Calculated properties

| Formula | System | Functional | Remark | Result |
|---|---|---|---|---|
| reaction of SiBr4 with (CH3)3CNH2 to form SiBr3NHC(CH3)3 and HBr in the gas phase | - | PBE0-D3(BJ)//ωB97X-D3(BJ) | the same calculation in ωB97M-V missed its lab check on activation energies | enthalpy barrier at 298 K with respect to the free reactants on the singlet potential energy surface 28.8 kJ mol⁻¹ |
| the gas-phase abstraction IrCl(CO)3 + SiCl3 → Ir(CO)3 + SiCl4 | - | r2SCAN-D4//ωB97X-D3(BJ) | the same calculation in ωB97M-V missed its lab check on activation energies; strong spin-orbit coupling is left out | activation enthalpy at 298 K relative to the separated reactants on the doublet surface -56.6 kJ mol⁻¹ |
| the gas-phase protolysis SiH2I2 + (CH3)3CNH2 → SiH2INHC(CH3)3 + HI | - | ωB97M-V//ωB97X-D3(BJ) | this method missed its lab check on activation energies; the saddle lies below the separated products | enthalpy barrier at 298 K with respect to the free reactants on the singlet potential energy surface -1.5 kJ mol⁻¹ |
| the gas-phase addition RuO4 + GeH4 → RuO2(GeH3O)(OH) | - | PW6B95-D3(BJ)//ωB97X-D3(BJ) | not checked against measurements | enthalpy barrier at 298 K with respect to the free reactants on the singlet potential energy surface 19.0 kJ mol⁻¹ |
| gas-phase reaction Mo(cyclo[CH2CHCHCHCHCHCH])(CO)2 + Si(OH)(CH3)(OSiH3)2 → MoH(cyclo[CH2CHCHCHCHCHCH])(OSi(CH3)(OSiH3)2)(CO)2 | second reactant: a molecular model of a silanol beside a methyl; surface modeled: a low-k organosilicate | PBE0-D3(BJ)//ωB97X-D3(BJ) | not checked against measurements | enthalpy barrier at 298 K with respect to the free reactants on the singlet potential energy surface -13.1 kJ mol⁻¹ |
| gas-phase addition reaction of VOCl3 with HI giving V(OH)Cl3I | - | CCSD(T)//ωB97X-D3(BJ) | not checked against measurements; its basis overbinds saddles with such heavy atoms, so the barrier is probably too low | enthalpy barrier at 298 K with respect to the free reactants on the singlet potential energy surface 110.0 kJ mol⁻¹ |
| the gas-phase protolysis RhF6 + CH3OH → Rh(CH3O)F5 + HF | - | PW6B95-D3(BJ)//ωB97X-D3(BJ) | the same calculation in ωB97M-V missed its lab check on activation energies; a structure keeps a stray imaginary mode | enthalpy change from separated reactants to the quartet-path TS at 298 K -48.7 kJ mol⁻¹ |
| the gas-phase ligand exchange HfH3(CH3O) + AlH3 → HfH4 + AlH2(CH3O) | - | PW6B95-D3(BJ)//ωB97X-D3(BJ) | not checked against measurements; the saddle lies below the separated products | enthalpy barrier at 298 K with respect to the free reactants on the singlet potential energy surface -60.7 kJ mol⁻¹ |
| ligand-exchange channel leading from SiH(CH3)2(N(CH3)2) + AlH3 to SiH2(CH3)(N(CH3)2) + AlH2(CH3) in the gas phase | - | r2SCAN-D4//ωB97X-D3(BJ) | not checked against measurements | enthalpy barrier at 298 K with respect to the free reactants on the singlet potential energy surface 36.7 kJ mol⁻¹ |
| the gas-phase protolysis HfH2(CH3O)2 + H2 → HfH3(CH3O) + CH3OH | - | r2SCAN-D4//ωB97X-D3(BJ) | the same calculation in ωB97M-V missed its lab check on activation energies; the saddle lies below the separated products | enthalpy barrier at 298 K with respect to the free reactants on the singlet potential energy surface 127.7 kJ mol⁻¹ |
| gas-phase oxidative addition of CH3OH to Rh(CH2CHCH2)(CO)2 to form RhH(CH2CHCH2)(CH3O)(CO)2 | - | PW6B95-D3(BJ)//ωB97X-D3(BJ) | the same calculation in ωB97M-V missed its lab check on activation energies | enthalpy barrier at 298 K with respect to the free reactants on the singlet potential energy surface 173.7 kJ mol⁻¹ |
| oxo-transfer reaction IrH(PF3)3 + N2O → IrH(O)(PF3)3 + N2 in the gas phase | - | ωB97M-V//ωB97X-D3(BJ) | this method missed its lab check on activation energies; strong spin-orbit coupling is left out; a far lower saddle may exist | enthalpy barrier at 298 K with respect to the free reactants on the singlet potential energy surface 152.8 kJ mol⁻¹ |
| gas-phase abstraction Cu(P(CH3)3)(acac) + O → Cu(P(CH2)(CH3)2)(acac) + OH | acac: acetylacetonate | ωB97M-V//ωB97X-D3(BJ) | this method missed its lab check on activation energies; the saddle lies below the separated products | enthalpy barrier at 298 K with respect to the free reactants on the triplet potential energy surface -107.6 kJ mol⁻¹ |
| the gas-phase ligand exchange BBr3 + SiH2I2 → BBr2I + SiH2BrI | - | r2SCAN-D4//ωB97X-D3(BJ) | not checked against measurements | enthalpy barrier at 298 K with respect to the free reactants on the singlet potential energy surface 109.0 kJ mol⁻¹ |
| gas-phase abstraction from Al(CH3)3 by NH2 to form Al(CH2)(CH3)2 and NH3 | - | r2SCAN-D4//ωB97X-D3(BJ) | the same calculation in ωB97M-V missed its lab check on activation energies; the saddle lies below the separated products | activation enthalpy at 298 K relative to the separated reactants on the doublet surface -57.1 kJ mol⁻¹ |
| gas-phase insertion Ti(CH3)2Cp2 + SiCl2 → Ti(SiCl2CH3)(CH3)Cp2 | - | r2SCAN-D4//ωB97X-D3(BJ) | the same calculation in ωB97M-V missed its lab check on activation energies | enthalpy barrier at 298 K with respect to the free reactants on the singlet potential energy surface -12.2 kJ mol⁻¹ |
| abstraction RhH(CO)4(g) + Br(g) → Rh(CO)4(g) + HBr(g) | - | PW6B95-D3(BJ)//ωB97X-D3(BJ) | the same calculation in ωB97M-V missed its lab check on activation energies | activation enthalpy at 298 K relative to the separated reactants on the doublet surface -43.5 kJ mol⁻¹ |
| the gas-phase oxidative addition PtCl2(CO) + Cl2 → PtCl4(CO) | - | r2SCAN-D4//ωB97X-D3(BJ) | the same calculation in ωB97M-V missed its lab check on activation energies; spin-contaminated | enthalpy barrier at 298 K with respect to the free reactants on the singlet potential energy surface 0.2 kJ mol⁻¹ |
| gas-phase abstraction Rh(EtCp)(CO)2 + O → Rh(cyclo[C(CH2CH2)CHCHCHCH])(CO)2 + OH | - | PBE0-D3(BJ)//ωB97X-D3(BJ) | the same calculation in ωB97M-V missed its lab check on activation energies; the saddle lies below the separated products | enthalpy barrier at 298 K with respect to the free reactants on the triplet potential energy surface -38.1 kJ mol⁻¹ |
| Sn(N(CH3)2)4(g) + CH3OH(g) → Sn(N(CH3)2)3(CH3O)(g) + HN(CH3)2(g) | - | ωB97M-V//ωB97X-D3(BJ) | this method missed its lab check on activation energies | enthalpy barrier at 298 K with respect to the free reactants on the singlet potential energy surface -9.3 kJ mol⁻¹ |
| vapor-phase ligand metathesis of NbH3Cl2 with SiH4 giving NbH4Cl and SiH3Cl | - | ωB97M-V//ωB97X-D3(BJ) | not checked against measurements; the saddle lies below the separated products | enthalpy barrier at 298 K with respect to the free reactants on the singlet potential energy surface 71.7 kJ mol⁻¹ |
| gas-phase insertion WH2Cp2 + SiHCl → WH(SiH2Cl)Cp2 | - | PBE0-D3(BJ)//ωB97X-D3(BJ) | the same calculation in ωB97M-V missed its lab check on activation energies | enthalpy barrier at 298 K with respect to the free reactants on the singlet potential energy surface -52.2 kJ mol⁻¹ |
| reaction of SiH2IN(CH3)2 with HI to form SiHI2N(CH3)2 and H2 in the gas phase | - | CCSD(T)//ωB97X-D3(BJ) | the same calculation in ωB97M-V missed its lab check on activation energies; its basis overbinds saddles with such heavy atoms, so the barrier is probably too low | enthalpy barrier at 298 K with respect to the free reactants on the singlet potential energy surface 134.1 kJ mol⁻¹ |
| the gas-phase ligand exchange Ru(acac)2(CO)2 + SiH(CH3)3 → RuH(acac)(CO)2 + Si(CH3)3(OC(CH3)(CHC(CH3)(O))) | acac: acetylacetonate | PBE0-D3(BJ)//ωB97X-D3(BJ) | not checked against measurements; part of the path wasn't followed, so the barrier may be higher | enthalpy barrier at 298 K with respect to the free reactants on the singlet potential energy surface 69.5 kJ mol⁻¹ |
| the gas-phase protolysis WCl6 + H2O2 → W(OOH)Cl5 + HCl | - | r2SCAN-D4//ωB97X-D3(BJ) (ωB97X-V for some structures) | the same calculation in ωB97M-V missed its lab check on activation energies | enthalpy barrier at 298 K with respect to the free reactants on the singlet potential energy surface 63.3 kJ mol⁻¹ |
| reaction of Ta(CH3)3Cl2 with HBr to form Ta(CH3)3BrCl and HCl in the gas phase | - | r2SCAN-D4//ωB97X-D3(BJ) | the same calculation in ωB97M-V missed its lab check on activation energies | enthalpy barrier at 298 K with respect to the free reactants on the singlet potential energy surface 38.2 kJ mol⁻¹ |
| the gas-phase protolysis VOCl3 + H2O2 → VO(OOH)Cl2 + HCl | - | ωB97M-V//ωB97X-D3(BJ) | this method missed its lab check on activation energies | enthalpy barrier at 298 K with respect to the free reactants on the singlet potential energy surface 45.5 kJ mol⁻¹ |
| gas-phase protolysis Hf(N(CH3)2)3Cp + HCOOH → Hf(N(CH3)2)3(HCOO) + CpH | - | ωB97M-V//ωB97X-D3(BJ) | this method missed its lab check on activation energies; part of the path wasn't followed, so the barrier may be higher | enthalpy barrier at 298 K with respect to the free reactants on the singlet potential energy surface 51.1 kJ mol⁻¹ |
| gas-phase oxidative addition of CH3CH2I to IrCl(CO)2 to form Ir(C2H5)ClI(CO)2 | - | CCSD(T)//ωB97X-D3(BJ) | the same calculation in ωB97M-V missed its lab check on activation energies; backside and radical paths weren't searched; its basis overbinds saddles with such heavy atoms, so the barrier is probably too low | enthalpy barrier at 298 K with respect to the free reactants on the singlet potential energy surface 0.2 kJ mol⁻¹ |
| reaction of MoO(CH3O)3Cl with CH3OH to form MoO(CH3O)4 and HCl in the gas phase | - | PBE0-D3(BJ)//ωB97X-D3(BJ) | the same calculation in ωB97M-V missed its lab check on activation energies; the saddle lies below the separated products | enthalpy barrier at 298 K with respect to the free reactants on the singlet potential energy surface -0.2 kJ mol⁻¹ |
| the gas-phase ligand exchange Mo((CH3)3CN)2Cl2 + Si2H6 → MoH((CH3)3CN)2Cl + SiH3SiH2Cl | - | ωB97M-V//ωB97X-D3(BJ) | not checked against measurements | enthalpy barrier at 298 K with respect to the free reactants on the singlet potential energy surface 78.2 kJ mol⁻¹ |
| the gas-phase ligand exchange Pt(acac)2 + SiH2Cl2 → PtH(acac) + SiHCl2OC(CH3)(CHC(CH3)(O)) | acac: acetylacetonate | ωB97M-V//ωB97X-D3(BJ) | not checked against measurements | enthalpy barrier at 298 K with respect to the free reactants on the singlet potential energy surface 101.6 kJ mol⁻¹ |